First-principles data

| Crystal | Symmetry | Case | Method | Remark | Result |
|---|---|---|---|---|---|
| o-HfO$_2$ | Pca2$_1$ | oxygen interstitial neighboring silicon incorporated on the hafnium sublattice, charge 0, C1 symmetry, local vibrational mode: the only one, mainly a stretch of O-O | DFT-r2SCAN | its lab check passed, but had no case like this; the structure may be metastable in r2SCAN | isotope shift of the harmonic wavenumber (¹⁸O in place of ¹⁶O at the defect's O) -30.5 cm-1; isotope shift of the harmonic wavenumber (¹⁸O in place of ¹⁶O at an O 1.43 Å from the defect's O) -25.4 cm-1 |
| Al1 As1 | - | silicon incorporated on the aluminum sublattice neighboring carbon incorporated on the arsenic sublattice, charge 0, C3v symmetry, local vibrational mode: the 2nd highest of 5 found about its light atoms, 2-fold degenerate | DFT-r2SCAN | further local modes may be missing | isotope shift of the harmonic wavenumber (³⁰Si in place of ²⁸Si at the defect's Si) -0.5 cm-1; isotope shift of the harmonic wavenumber (¹³C in place of ¹²C at the defect's C) -18.3 cm-1 |